Calculated properties

- calcium zinc oxide CaZnO₂ (P-4m2): optB88-vdW calculated bandgap 1.32 eV
- NbPb2C2Sn (Imm2), at 3 GPa: PBEsol calculated bandgap 0.00 eV
- LiBiO₃ (lithium bismuthate) (R-3c): PBEsol calculated bandgap 0.58 eV [experiment: LiBiO3 (Pccn): optical gap = 1.7 eV (diffuse reflectance)]
- SnPb₃Se₂Te₂ (Pm): PBE0@PBE (remark: doubtful: the step to a band edge, which was taken from another method's bands, may not hold here) calculated bandgap 1.13 eV
- Zn₂HfGeO₆ (R3): HSE06 calculated bandgap 4.98 eV
- Bi₂Te₃ (bismuth(III) telluride) (R-3m): PBE+D3(BJ) calculated bandgap 0.24 eV [experiment: band gap = 0.15 eV (tellurobismuthite)]
- InGaO₃ II: HSE06@PBE calculated bandgap 3.13 eV [experiment: InGaO3 (β-Ga2O3 type, C2/m): band gap = 3.3 eV (approximate)]
- SnSiO₄ (Pmn2₁), biaxially strained by +0.5% in the (001) plane: HSE06@PBE calculated bandgap 3.47 eV